{"formula": "aqueous Ge–Ge bond scission in the Ge model cluster Ge(OH)F2–GeH3 by HF", "case": "associative pathway, 3 additional explicit waters, etchant concentration 1 mol/L", "xc": "LC-ωPBE-D3(BJ)/SMD//B3LYP-D4", "remark": "this method missed its lab check; the change with temperature is unreliable; ωB97M-V's barriers for Ge and SiGe are far above those from measured etch rates", "log10 of the Eyring rate per bond in s⁻¹ (80 °C, 1 mol/L of etchant)": -18.6}
{"formula": "Al(C2H5)3 adsorbed on Al-terminated γ-TiAl(110) precovered with 6.6 C2H5 per nm²", "case": "1.37 nm² cell", "xc": "RPBE//rev-vdW-DF2", "remark": "the same calculation in rev-vdW-DF2 missed its lab check on clean surfaces; the surface itself rearranges; an adsorbed state may be short-lived; it may split as it lands; may include a further rebuilding of the surface; it binds differently on the clean surface", "change in adsorption energy from the clean surface (positive if weaker) [eV]": 0.25}
{"formula": "oxygen vacancy near the Al2O3/Ge(001) interface", "case": "interface 2 between the lower (001) face of Ge and amorphous Al2O3, 6.0 Å into the Al2O3, 3 Al nearest neighbours", "xc": "HSE06", "remark": "one site in one model; one charge is only metastable; not converged with the cell's size; this method missed its lab check", "transition level above valence band of Ge (+1/0) [eV]": 1.45, "transition level below conduction band of Ge (+1/0) [eV]": -0.79, "transition level above valence band of amorphous Al2O3 (+1/0) [eV]": 3.72, "transition level below conduction band of amorphous Al2O3 (+1/0) [eV]": 1.72}
{"formula": "mono-F-terminated Si(100)-(2×1) (one F bonded to each dimer atom)", "case": "etch step (*Si)2(*SiF)SiF + F(g) → (*Si)2SiF2 + *SiF (F• breaking the Si-Si dimer bond; doped with P; P in place of a subsurface Si, two bonds from the site), in-plane supercell area: 1.18 nm2", "xc": "r²SCAN+rVV10", "remark": "the saddle is that of a neighbour's later inversion, not of the attack", "Si-F distance at the transition state (a bond that the reaction forms) [Å]": 1.59, "Si-Si distance at the transition state (a bond that the reaction breaks) [Å]": 3.78, "lower bound on the transition state's imaginary frequency [cm-1]": 160}
{"formula": "a-SiO2 surface at a coverage of 4.1 OH/nm²", "case": "band of the Si-O stretch of OH bonded to Si (the higher in wavenumber of 2 such; one mode per cell) at the reacting site after the step O-H* + O-Hf(OH)3* → (O)2Hf(OH)2* + H2O (earlier: HfCl4 binds at O-H and loses Cl as HCl, then H2O replaces the grafted group's Cl with OH, releasing HCl (three times)), slab model with a cell area of 1.5 nm²", "xc": "r²SCAN+rVV10", "remark": "not checked against measurements; one small patch, and a learned potential made the glass; the product may have lower forms", "infrared intensity (per cell, field normal to the surface) [km/mol]": 46}
{"formula": "single H trapped at an O vacancy in amorphous In–Mg–O with an In:Mg cation ratio of 5:1", "case": "mean value over the sites", "xc": "r²SCAN + transition-state theory", "remark": "a learned potential made the glass; not checked against measurements", "log10 of the lowest-barrier hop's rate per second (charge +1, from H on metal to a hydroxyl, at 100 °C)": -0.6, "log10 of the lowest-barrier hop's rate per second (charge +1, from H on metal to a hydroxyl, at 250 °C)": 3.3, "log10 of the lowest-barrier hop's rate per second (charge +1, from H on metal to a hydroxyl, at 400 °C)": 5.5}
{"formula": "a-In-Ga-O (cation ratio In:Ga = 2:1)", "case": "In atom (bonded to 6 O; 3.66 Å from the defect) at an O vacancy with one H 4.3 Å away (charge -1; as H on metal; the missing O was bonded to 2 In and 1 Ga; the metals nearest to the vacant site are In at 1.8 Å, In at 2.0 Å, In at 2.2 Å, In at 2.3 Å and In at 3.8 Å)", "xc": "HSE06 on r²SCAN geometries", "remark": "such values missed their lab check, which had only other elements; a learned potential made the glass; it may ionize in a larger cell; metals trap two of the electrons, and in HSE06 such forms are almost never as stable as charge +1; the sign means little, as η is near 1", "quadrupole coupling C_Q of ¹¹⁵In [MHz]": -181}
{"formula": "pre-reaction complex of the gas-phase protolysis InCl2F + HF → InClF2 + HCl", "case": "multiplicity = 1", "xc": "ωB97X-D3(BJ)", "entropy at 298 K and 1 bar relative to the separated reactants [J/(mol K)]": -114.4, "total Hirshfeld charge on the first reactant's atoms [e]": -0.12}
{"formula": "rutile TiO2 with 2 In for Ti and 2 interstitial H in 8 formula units", "case": "lowest arrangement found, stress-free, space group Pm, the ideal rutile cell's axes a ≤ b", "xc": "PBEsol on r²SCAN+rVV10 geometries", "remark": "not checked against measurements", "mean Born effective charge of O along a [e]": -2.71, "mean Born effective charge of O along b [e]": -2.82, "mean Born effective charge of O along c [e]": -2.97, "mean Born effective charge of H along a [e]": 0.81, "mean Born effective charge of H along b [e]": 0.49, "mean Born effective charge of H along c [e]": 0.34}
{"formula": "hafnium zirconate", "sg": "Pc", "case": "W-on-Hf substitution adjacent to a La-on-Zr substitution, polar orthorhombic phase, Hf and Zr in alternate (001) planes, charge -1, spin 1, about C1 symmetry, nucleus: O with 1 W at 2.06 Å, 2 Zr at 2.14 to 2.25 Å and 1 Hf at 2.26 Å, 2.06 Å from the atom with the most spin", "xc": "DD-PBE0 on HSE06 geometries", "isotropic ¹⁷O hyperfine coupling a [MHz]": 0.29, "axial ¹⁷O hyperfine coupling b (A∥ = a + 2b) [MHz]": 2.84, "quadrupole coupling eQVzz/h of ¹⁷O [MHz]": -2.66, "net spin on the atom (in its Voronoi cell) [electrons]": 0.070}
{"formula": "amorphous In-Ga-Zn-O (In:Ga:Zn = 5:1:6)", "case": "In atom (bonded to 6 O; 2.91 Å from the defect) at interstitial H (charge -1; as a hydroxyl; nearest metals Zn at 2.6 Å, In at 2.7 Å, Ga at 2.8 Å, In at 2.9 Å and In at 2.9 Å)", "xc": "r2SCAN", "remark": "such values missed their lab check, which had only other elements; a learned potential made the glass; it may ionize in a larger cell; metals trap two of the electrons, and in HSE06 such forms are almost never as stable as charge +1", "quadrupole coupling C_Q of ¹¹⁵In [MHz]": 195, "field-gradient asymmetry η": 0.61}
{"formula": "rutile GeO2", "sg": "P42/mnm", "case": "Cu on Ge's site, net spin 4 μB at charge +1 and 3 μB at charge 0", "xc": "HISS", "remark": "such values missed their lab check", "emission width at 0 K (electron capture at charge +1) [eV]": 0.57}
{"formula": "c-boron nitride", "case": "B vacancy adjacent to a S-on-N substitution, lowest-energy configuration for each charge state", "xc": "DD-r²SCAN", "remark": "not checked against measurements", "relaxation volume (charge -2, Fermi level at the valence band top) [Å³]": 9.1, "relaxation volume (charge -2, Fermi level at the conduction band bottom) [Å³]": 7.9, "slope of the formation energy with tensile biaxial strain in the (001) plane (charge -2, Fermi level at the valence band top) [meV/%]": -367, "slope of the formation energy with tensile strain under uniaxial stress along [110] (charge -2, Fermi level at the valence band top, minimum over orientations) [meV/%]": -241, "slope of the formation energy with tensile strain under uniaxial stress along [110] (charge -2, Fermi level at the valence band top, maximum over orientations) [meV/%]": -129}
{"formula": "amorphous In-Ga oxide (In:Ga = 1:5)", "case": "O atom (bonded to 1 In and 2 Ga; to 3 Ga without the defect; 3.14 Å from the defect) at an O vacancy holding one H (charge +1; as H on metal; the missing O was bonded to 1 In and 2 Ga; nearest metals Ga at 1.8 Å, In at 2.3 Å, Ga at 3.0 Å, Ga at 3.6 Å and Ga at 3.7 Å)", "xc": "HSE06 on r²SCAN geometries", "remark": "such values missed their lab check; a learned potential made the glass; includes a lasting rearrangement of the glass; the sign means little, as η is near 1", "quadrupole coupling C_Q of ¹⁷O [MHz]": 4.64}
{"formula": "rutile TiO2, clean (110) surface", "case": "ordered monolayer of the carboxylic acid C3H6O2 (R-COOH → RCOO* + H*, R = ethyl, H* on a surface anion)", "xc": "optB88-vdW on rev-vdW-DF2 geometries", "remark": "not checked against measurements; sensitive to the slab's thickness; a small difference, which magnifies errors; at one density or more, protons moved, so the layer isn't quite the equation's product", "reaction energy per added molecule (on going from 2.61 to 3.49 per nm², negative if favourable) [eV]": -1.6}
{"formula": "OH-terminated bixbyite Y2O3(111) with a bridging OH density of 3.1 nm⁻²", "case": "C atom (in C2H6Al; bonded to 3 H and Al; C-Al 1.97 Å) of the adsorbed product of the step O-H* + AlMe3 → O-AlMe2* + CH4, at a coverage of 0.52/nm²", "xc": "HSE06 ΔSCF on r²SCAN+rVV10 geometries", "remark": "its lab check passed, but had no case like this; the product may have lower forms", "core-level C 1s binding energy (from the vacuum level of the adsorbate-free surface, calibrated to one measured line) [eV]": 286.99}
{"formula": "C", "sg": "Fd-3m", "case": "Au on C's site, charge +1, spin 1, about C3v symmetry, nucleus: C with 3 C at 1.49 to 1.51 Å and 1 Au at 1.90 Å, 1.9 Å from the atom with the most spin, mean of 3 alike", "xc": "PBEsol on HSE06 geometries", "isotropic ¹³C hyperfine coupling a [MHz]": 12.3, "axial ¹³C hyperfine coupling b (A∥ = a + 2b) [MHz]": 18.6, "net spin on the atom (in its Voronoi cell) [electrons]": 0.307}
{"formula": "GaF3(01-12) surface at its five-coordinated site", "case": "reaction Ga(C2H5)2* + F* → Ga vacancy + GaF(C2H5)2(g) at a top Ga atom (originally bonded to 5 F), in-plane supercell area: 2.01 nm2", "xc": "ωB97M-V//r²SCAN+rVV10", "remark": "not checked against measurements; a state may be metastable", "desorption energy of the etch product [eV]": 2.66}
{"formula": "polar Pca2₁ HfO2 containing Er on 6.25% of cation sites together with compensating O-site vacancies on 1.56% of O sites", "case": "uniform cation-plane-crossing switching path through Pbcm (oxygen crosses), (001) film, ε_biax = -2%, one quasirandom Hf30Er2O63 cell", "xc": "r²SCAN+rVV10", "remark": "not checked against measurements", "switching barrier [meV per formula unit]": 145.0, "energy of the reversed state relative to the start, with the dopants left in place [meV per formula unit]": 2.4, "spontaneous polarization (half the charge switched along c) [μC/cm²]": 66.6}
{"formula": "gallium mononitride", "case": "interstitial Be adjacent to a Fe-on-Ga substitution, charge 0, Cs symmetry, local vibrational mode: the 3rd highest of 4 found about its light atoms, in a phonon gap", "xc": "r2SCAN", "remark": "its lab check passed, but had no case like this", "harmonic wavenumber [cm-1]": 404}
{"formula": "gas-phase protolytic ligand exchange between Ta(CH3)3Cl2 and CH3C(O)OH forming Ta(CH3C(O)O)(CH3)3Cl and HCl", "xc": "PBE0-D3(BJ)//ωB97X-D3(BJ)", "remark": "the same calculation in ωB97M-V missed its lab check on activation energies; the saddle lies below the separated products", "activation enthalpy at 298 K (from separated reactants, singlet path) [kJ/mol]": -6.4}
{"formula": "O-site C near the a-HfO2/a-InGa3Zn2O8 interface", "case": "0.1 Å into the a-HfO2 from interface 1", "xc": "r2SCAN", "remark": "one site in one model; shallow levels aren't counted; includes a wider rearrangement of the stack", "stable charge across the gap of amorphous InGa3Zn2O8 [e]": 6}
{"formula": "otherwise clean Si0.5Ge0.5(001)-(2×1) strained to the Si lattice constant (−2.0%)", "case": "reaction GeH2* → GeH* + H* (decomposition of an adsorbed fragment; the group's H moves to a surface Si atom that is two bonds from its site) bridging the two atoms of one dimer (Si and Si), 2.36 nm² simulation cell", "xc": "rev-vdW-DF2//r²SCAN+rVV10", "remark": "r2SCAN+rVV10 missed its lab check on barriers; one random arrangement of the alloy; the path was followed in a higher electronic state", "reverse barrier [eV]": 0.99}
{"formula": "monoclinic hafnium(IV) oxide", "case": "Rh-on-Hf substitution, charge +2, spin 3/2, about C1 symmetry, nucleus: O with 1 Rh at 1.90 Å and 2 Hf at 2.13 Å, 1.9 Å from the atom with the most spin", "xc": "PBEsol on HSE06 geometries", "remark": "a lower, rearranged state exists", "isotropic ¹⁷O hyperfine coupling a [MHz]": -2.92, "axial ¹⁷O hyperfine coupling b (A∥ = a + 2b) [MHz]": -6.77, "quadrupole coupling eQVzz/h of ¹⁷O [MHz]": -5.59, "net spin on the atom (in its Voronoi cell) [electrons]": 0.141}